Simulation summary

tetragonal Ba$_2$NbMo$_3$P$_4$(001) surface in P4$_2$/mcm, no. 132 by DFT (PBE) => surface energy 0.59 J/m2
La3SnC in Pm-3m, (211) surface by r2SCAN+rVV10 (remark: perhaps lowered by a distortion) => surface energy 1.08 J/m2
tetragonal LaNi$_2$P$_2$(001) surface in I4/mmm, no. 139, non-spin-polarized by DFT (PBE) => surface energy 1.13 J/m2
CsIr2Ge2 in I4/mmm, (001) surface, another cut by DFT (r2SCAN) => surface energy 0.54 J/m2
tetragonal SrRh$_2$Ge$_2$(001) surface in I4/mmm, no. 139, alternative termination by DFT (r2SCAN) => surface energy 1.02 J/m2
CsTaN2 in I-42d, (100) surface by r2SCAN+rVV10 => surface energy 1.75 J/m2
rhombohedral KPa$_4$Sb$_5$(0001) surface in R$\bar{3}$m, no. 166, alternative termination by DFT (PBE) => surface energy 0.54 J/m2
monoclinic Mo$_2$N$_3$(112) surface in C2/m, no. 12 by DFT (r2SCAN) => surface energy 2.44 J/m2
Ca4Co2Al4Si9 in P-3m1, (0001) surface, no spin by DFT (r2SCAN) => surface energy 1.25 J/m2
chalcostibite CuSbS$_2$(001) surface in Pnma, no. 62 by DFT (PBE) => surface energy 0.14 J/m2
cubic LaMo$_3$B$_3$(310) surface in Pm$\bar{3}$n, no. 223 by DFT (r2SCAN) (remark: perhaps lowered by a distortion) => surface energy 1.62 J/m2
alpha-Ta2C in P-3m1, (0001) surface by r2SCAN+rVV10 => surface energy 3.43 J/m2